monoclinic (P21/c) ZrO2 with Ge on 3.12% of the cation sites and Ti on 3.12% of the cation sites, stress-free, one quasi-random Zr30GeTiO64 cell / r2SCAN+rVV10 / mean bond length at Ge sites 1.927 Å / mean bond length at Ti sites 1.988 Å